Q: What does r²SCAN+U give for LiMn<sub>2</sub>F<sub>6</sub> (space group C2, No. 5)?
A: The ΔE<sub>f</sub> is -2.9 eV atom⁻¹.